Calculated properties

clean TiN(100) surface, reaction C2H5O* → C2H4O + H* at a full inhibitor layer of ethanol (bound by EtOH → C2H5O* + ½ H2; 6.7 per nm²), simulation cell cross-section 1.78 nm² by optB88-vdW//r2SCAN+rVV10 (remark: r2SCAN+rVV10 missed its lab check on layers' densities and losses; other bonds change too; the reference surface relaxed to a lower form) → E_rxn, adsorbed final state 1.54 eV, E_rxn, separated final state 2.84 eV, product desorption energy 1.30 eV
amorphous HfO2 with a surface F density of 6.7 nm⁻², reaction [C4H9S]* + Ru(tmm)(CO)3 → [C4H9S]Ru(tmm)(CO)2* + CO (Ru(tmm)(CO)3 = tricarbonyl(trimethylenemethane)ruthenium) at a full inhibitor layer of butanethiol (bound by BuSH + F* → C4H9S* + HF; 4.2 per nm²), simulation cell cross-section 1.19 nm² by ωB97M-V//r2SCAN+rVV10 (remark: not checked against measurements; one patch of a glass that a learned potential made; the slab has a lower form) → energy change of reaction from isolated reactants to adsorbed products 0.90 eV, ΔE_rxn (separated reactants → separated products) 1.09 eV
bare Cu(110), reaction [C5H14NSi]* + HfCl4 → Cl* + [C5H14NSi]HfCl3* at a full inhibitor layer of (dimethylamino)trimethylsilane (bound by SiMe3(NMe2) → SiC5H14N* + ½ H2; 1.9 per nm²), 1.08 nm² cell by optB88-vdW//r2SCAN+rVV10 (remark: not checked against measurements) → energy change of reaction from isolated reactants to adsorbed products -1.08 eV
Ru(0001)-(2×2)-O (0.25 ML, hcp sites), reaction HfCp(NMe2)3 → Hf(C5H5)(NMe2)2* + NMe2* (HfCp(NMe2)3 = (cyclopentadienyl)tris(dimethylamido)hafnium), simulation cell cross-section 1.01 nm² by rev-vdW-DF2//r2SCAN+rVV10 (remark: not checked against measurements) → energy of the adsorbed products relative to the separated reactants, with surface annealing -2.37 eV
4H-SiC(0001), with one H on each top Si atom, reaction Si-H* + Hf(NEtMe)4 → Si-Hf(NEtMe)3* + HNEtMe (Hf(NEtMe)4 = tetrakis(ethylmethylamido)hafnium), 1.56 nm² cell by r2SCAN+rVV10 (remark: not checked against measurements; on the hexagonally stacked one of this polytype's two terraces) → energy change of reaction from isolated reactants to adsorbed products 0.23 eV, ΔE_rxn (separated reactants → separated products) 0.69 eV, overall energy change from isolated reactants to isolated products (with annealing of the surface) 0.35 eV, product desorption energy 0.46 eV
amorphous SiO2 with 4.1×10¹⁴ OH/cm², reaction O-H* + Mo(MeCp)(CO)2(NO) → O-Mo(CO)2(NO)* + MeCpH (Mo(MeCp)(CO)2(NO) = dicarbonyl(methylcyclopentadienyl)(nitrosyl)molybdenum) at a full inhibitor layer of bis(dimethylamino)dimethylsilane (bound by SiMe2(NMe2)2 + H* → SiC4H12N* + C2H7N; 2.1 per nm²), simulation cell cross-section 1.45 nm² by HSE06-D3(BJ)//r2SCAN+rVV10 (remark: not checked against measurements; one patch of a glass that a learned potential made; the slab has a lower form) → energy change of reaction from isolated reactants to adsorbed products 0.13 eV, ΔE_rxn (separated reactants → separated products) 0.73 eV
H-terminated Si0.5Ge0.5(100)-(2×1) (one H per dimer atom), reaction Ge-H* + HfCp(NMe2)3 → Ge-Hf(C5H5)(NMe2)2* + HNMe2 (HfCp(NMe2)3 = (cyclopentadienyl)tris(dimethylamido)hafnium), simulation cell cross-section 1.22 nm² by rev-vdW-DF2//r2SCAN+rVV10 (remark: not checked against measurements; one random arrangement of the alloy) → energy change of reaction from isolated reactants to adsorbed products -0.87 eV, ΔE_rxn (separated reactants → separated products) -0.46 eV, product desorption energy 0.41 eV
hydroxylated monoclinic ZrO2(-111), with 4.5 bridging OH per nm², reaction [C2H5O]* + Ru(tmm)(CO)3 → [C2H5O]Ru(tmm)(CO)2* + CO (Ru(tmm)(CO)3 = tricarbonyl(trimethylenemethane)ruthenium) at a full inhibitor layer of ethanol (bound by EtOH + OH* → C2H5O* + H2O; 4.5 per nm²), less one molecule per cell,, 1.33 nm² cell by ωB97M-V//r2SCAN+rVV10 (remark: not checked against measurements) → energy change of reaction from isolated reactants to adsorbed products 0.47 eV, ΔE_rxn (separated reactants → separated products) 0.53 eV
a-MoO3 surface (4.1 OH nm⁻²) representing the native oxide of molybdenum, reaction O-[C6H11]* + Hf(NMe2)4 → O-Hf(NMe2)3* + [C6H11]NMe2 (Hf(NMe2)4 = tetrakis(dimethylamido)hafnium) at a full inhibitor layer of 3-hexyne (bound by hexyne + H* → C6H11*; 2.7 per nm²), less one molecule per cell,, simulation cell cross-section 1.46 nm² by rev-vdW-DF2//r2SCAN+rVV10 (remark: not checked against measurements; one patch of a glass that a learned potential made) → energy change of reaction from isolated reactants to adsorbed products -1.45 eV, ΔE_rxn (separated reactants → separated products) -1.05 eV
(110) face of molybdenum with a half monolayer of atomic oxygen adsorbed in threefold hollow positions (2×1 periodicity), reaction MoCl5 → MoCl4* + Cl* at a full inhibitor layer of (dimethylamino)trimethylsilane (bound by SiMe3(NMe2) → SiC3H9* + C2H6N*; 1.1 per nm²), simulation cell cross-section 1.82 nm² by optB88-vdW//r2SCAN+rVV10 (remark: not checked against measurements; other bonds change too; the inhibitors move aside, over an unknown barrier) → energy change of reaction from isolated reactants to adsorbed products -2.92 eV
amorphous Al2O3 with 7.2×10¹⁴ OH/cm², reaction MoCl5 → MoCl4* + Cl* at a full inhibitor layer of phenylphosphonic acid (bound by PhPO3H2 + OH* → PC6H6O3* + H2O; 3.6 per nm²), simulation cell cross-section 1.11 nm² by r2SCAN+rVV10 (remark: not checked against measurements; one patch of a glass that a learned potential made; the slab has a lower form) → energy change of reaction from isolated reactants to adsorbed products 0.71 eV
bare W(110), reaction [C6H5O3P]H* + Hf(NMe2)4 → [C6H5O3P]Hf(NMe2)3* + HNMe2 (Hf(NMe2)4 = tetrakis(dimethylamido)hafnium) at a full inhibitor layer of phenylphosphonic acid (bound by PhPO3H2 → PC6H6O3* + ½ H2; 2.0 per nm²), 1.48 nm² cell by optB88-vdW//r2SCAN+rVV10 (remark: not checked against measurements; other bonds change too) → energy change of reaction from isolated reactants to adsorbed products -3.41 eV, ΔE_rxn (separated reactants → separated products) -3.13 eV
hydroxylated hexagonal La2O3(0001), with 10.0 OH per nm², reaction [C6H6N]* + MoCl5 → Cl* + [C6H6N]MoCl4 at a full inhibitor layer of aniline (bound by aniline + OH* → C6H6N* + H2O; 3.3 per nm²), less one molecule per cell,, 1.20 nm² cell by rev-vdW-DF2//r2SCAN+rVV10 (remark: not checked against measurements; in the adsorbed product the ligand only bridges to the surface; the slab has a lower form; the surface has many forms, and lower ones may exist) → energy change of reaction from isolated reactants to adsorbed products -1.73 eV
wurtzite CoO(0001) with 5.7 bridging OH per nm² (a model of cobalt's native oxide), reaction HfCl4 → HfCl3* + Cl* at a full inhibitor layer of butylphosphonic acid (bound by BuPO3H2 → PC4H10O3* + H*; 2.8 per nm²), 1.40 nm² cell by r2SCAN+rVV10 (remark: not checked against measurements; other bonds change too) → energy change of reaction from isolated reactants to adsorbed products -1.74 eV
clean WC(0001) (W-terminated), reaction [C6H5N]H* + HfCl4 → [C6H5N]HfCl3* + HCl at a full inhibitor layer of aniline (bound by aniline → C6H6N* + ½ H2; 3.4 per nm²), simulation cell cross-section 0.88 nm² by r2SCAN+rVV10 (remark: not checked against measurements; the layer has a lower form) → ΔE_rxn (separated reactants → separated products) 0.78 eV